DFT results

- hexagonal LaIrCu (P-6m2, no. 187): rSCAN density of states within about 0.2 eV of the Fermi level 0.657 states/eV per atom, mean Fermi velocity 3.571 10⁵ m/s